Computed values

[r²SCAN+SOC] NbWMo3(100) surface (I4mm, No. 107), 7.9-Å-thick slab: density of states within about 0.2 eV of the Fermi level = 0.911 states/eV per atom
[DFT (PBEsol)] ScPd2Cu, (100) film, about 10 Å thick ({110} on the underlying tetragonal axes), with Ag for the outermost Cu: density of states within about 0.2 eV of the Fermi level = 0.441 states/eV per atom
[DFT-LDA] Ni6In2SnSb(11-20) surface (P-6m2, No. 187), 6.2-Å-thick slab: density of states within about 0.2 eV of the Fermi level = 0.726 states/eV per atom
[MS0] Sr3Rh4Zn2, (001)-oriented slab, slab thickness of about 8 Å, indexed in the ordered cell, Rh atoms nearest the surface replaced with Ir (remark: doubtful): density of states within about 0.2 eV of the Fermi level = 0.804 states/eV per atom
[optPBE-vdW] BaAsF(001) surface (Cmcm, No. 63), 8.7-Å-thick slab (remark: doubtful): density of states within about 0.2 eV of the Fermi level = 0.299 states/eV per atom
[r²SCAN+rVV10] YNiAu(001) surface (P2_1/c, No. 14), 3.4-Å-thick slab: density of states within about 0.2 eV of the Fermi level = 0.587 states/eV per atom
[DFT (PBEsol)] BaAuIn2Ge (I4mm), (100) surface, 9.3 Å film: density of states within about 0.2 eV of the Fermi level = 0.664 states/eV per atom
[MS1] BaSr2Cu(11-20) surface (R-3m, No. 166), 6.5-Å-thick slab: density of states within about 0.2 eV of the Fermi level = 1.476 states/eV per atom
[HSE06 hybrid DFT] Ti2Ru(010) surface (Cmcm, No. 63), 6.6-Å-thick slab: density of states within about 0.2 eV of the Fermi level = 1.068 states/eV per atom
[DFT (PBEsol)] SrZn2, (10-11)-oriented slab, approx. thickness 14 Å, Ca instead of the outermost Sr: density of states within about 0.2 eV of the Fermi level = 0.772 states/eV per atom
[vdW-DF3-opt2] La3IrNi2Zn3 (P-62m, No. 189): density of states within about 0.2 eV of the Fermi level = 0.635 states/eV per atom
[EV93] HfNb4N5 (I4/m), (100) surface, 7.0 Å film: density of states within about 0.2 eV of the Fermi level = 0.429 states/eV per atom
[r2SCAN meta-GGA] BaAgZn2 (R-3m): density of states within about 0.2 eV of the Fermi level = 0.628 states/eV per atom, mean Fermi velocity = 5.334 10⁵ m/s
[PBEsol+SOC] ErS (Fm-3m, No. 225) (remark: not the ground state): density of states within about 0.2 eV of the Fermi level = 3.429 states/eV per atom, largest spin moment on one atom = 2.204 μB, largest orbital moment on one atom, in size = 3.434 μB
[HSEsol] WCrFeAl (F-43m, No. 216): density of states within about 0.2 eV of the Fermi level = 0.509 states/eV per atom, spin polarisation near the Fermi level = -99.14 %, largest spin moment on one atom = 1.782 μB
[HSE06 hybrid DFT] ScPdP (P-62m), (10-10) surface, 5.7 Å film: density of states within about 0.2 eV of the Fermi level = 0.319 states/eV per atom
[MS-B86bl] Ta2CSb2 (R-3m, No. 166), two-dimensional crystal, 1-layer: density of states within about 0.2 eV of the Fermi level = 0.406 states/eV per atom
[r²SCAN+rVV10] In3Se2S2(110) surface (C2/m, No. 12), 7.4-Å-thick slab: density of states within about 0.2 eV of the Fermi level = 0.378 states/eV per atom
[r²SCAN+SOC] Mg2RhSi (P63/mmc), (10-10) surface, 10.8 Å film (remark: doubtful): density of states within about 0.2 eV of the Fermi level = 0.373 states/eV per atom
[MS-B86bl] Ti4MoBi (C2/m, No. 12): density of states within about 0.2 eV of the Fermi level = 0.640 states/eV per atom
[r2SCAN meta-GGA] Ca2Ni (Cmcm, No. 63): density of states within about 0.2 eV of the Fermi level = 0.697 states/eV per atom
[r2SCAN meta-GGA] TiNb2Mo3(110) surface (P4/mmm, No. 123), 9.0-Å-thick slab: density of states within about 0.2 eV of the Fermi level = 0.991 states/eV per atom
[HSE06 hybrid DFT] SrAu2ZnGa(100) surface (I-4m2, No. 119), 6.4-Å-thick slab (remark: doubtful): density of states within about 0.2 eV of the Fermi level = 0.376 states/eV per atom
[DFT (PBEsol)] Cr2InCl6 (P-31m, No. 162): density of states within about 0.2 eV of the Fermi level = 0.715 states/eV per atom, spin polarisation near the Fermi level = 100 %, shear modulus (Hill average) = 6.76 GPa, Young's modulus (Hill average) = 18.45 GPa, elastic constant C11 = 39.08 GPa, elastic constant C12 = 27.84 GPa
[MGGAC] MgLaRu(10-10) surface (P-62m, No. 189), 6.3-Å-thick slab: density of states within about 0.2 eV of the Fermi level = 0.600 states/eV per atom
[HSE06 hybrid DFT] SrNbIr (P4/nmm), (100) surface, 11.3 Å film: density of states within about 0.2 eV of the Fermi level = 0.729 states/eV per atom
[optB88-vdW] MgV2Rh3 (P4/mmm): density of states within about 0.2 eV of the Fermi level = 1.146 states/eV per atom
[r2SCAN meta-GGA] Ti2NbAl9(001) surface (Immm, No. 71), 17.2-Å-thick slab: density of states within about 0.2 eV of the Fermi level = 0.446 states/eV per atom
[r²SCAN+SOC] BaCa2Sn (Cmcm, No. 63): density of states within about 0.2 eV of the Fermi level = 0.355 states/eV per atom
[DFT (PBEsol)] RuCoNi2 (P-6m2), (11-20) surface, 7.6 Å film: density of states within about 0.2 eV of the Fermi level = 1.589 states/eV per atom, spin polarisation near the Fermi level = -36.85 %, largest spin moment on one atom = 1.942 μB
[DFT-LDA] Al2Cu, (010)-oriented slab, t_film ≈ 8 Å, surface ∥ parent {110}_cubic (remark: doubtful): density of states within about 0.2 eV of the Fermi level = 0.308 states/eV per atom
[r2SCAN meta-GGA] MgZnGa (C2/m), (110) surface, 11.1 Å film (remark: doubtful): density of states within about 0.2 eV of the Fermi level = 0.305 states/eV per atom